First-principles data

compound & case & functional & remark & log10(k_rev/s⁻¹) with zero-point energy correction at 125 °C & log10(k_rev/s⁻¹) with zero-point energy correction at 400 °C \\
\hline
near-interface oxygen vacancy in a-Al2O3/a-InGa3Zn2O8 & 1.2 Å into the amorphous Al2O3 from interface 1, total charge 0, reaction: the O vacancy + H2 → 2 H on its cations & RPBE + transition-state theory with a kT/h prefactor & one path at one site in one model; the products have a lower arrangement; not checked against measurements & 4.9 & 8.4 \\
regular In–O bond near the a-SiO2/a-InGaZnO4 interface (model 2) & 0.2 Å into the amorphous SiO2 from interface 2, total charge 0, reaction: In-O + H2O → In-OH + H-O & HISS + transition-state theory with a kT/h prefactor & one path at one site in one model; the bonds that change differ from those named; not checked against measurements & 6.2 & 9.1 \\
threefold-coordinated Si atom bonded to two Si and one O, close to the SiO2/Si(001) interface & 1.2 Å into the Si from interface 1, total charge 0, reaction: Si• + H2S → Si-SH + H & r2SCAN + transition-state theory with a kT/h prefactor & one path at one site in one model; the bonds that change differ from those named; the released atom ends up bonded, not free; not checked against measurements & 1.2 & 6.2 \\
regular Al-O bond near the interface of Al2O3 on As-terminated In0.5Ga0.5As(001) & 1.0 Å into the amorphous Al2O3 from interface 1, the upper As-terminated (001) face of In0.5Ga0.5As against Al2O3, total charge 0, reaction: Al-O + H2O → Al-OH + H-O & r2SCAN + transition-state theory with a kT/h prefactor & one path at one site in one model; the bonds that change differ from those named; not checked against measurements & -20.0 & -6.3 \\